amorphous InGaZnO4 of low density (5.53 g/cm³), O atom (neighbours Ga at 1.77 Å (which has 4 O), Zn at 1.91 Å (4 O), Zn at 1.94 Å (5 O)), defect-free, quenched sample 2, 1 eV broadening, energy scale calibrated to ZnO's measured peak
functional: r2SCAN with a full core hole
remark: such values missed their lab check; a learned potential made the glass
E_onset (O K-edge, σ = 0.25 Mb): 532.12 eV
normalized first moment of the O K-edge XAS spectrum over 528–548 eV: 538.51 eV
oxygen K-edge absorption peak energy (1st of 2 peaks): 535.5 eV
O K-edge XAS peak position (peak 2 of 2): 537.5 eV